{"formula": "In2GaBAlSb5", "sg": "C2, #5", "xc": "DFT (PBEsol)", "energy of mixing from In2Ga2AlSb5 and In2B2AlSb5 in the C2221 structure [meV/atom]": -9.496}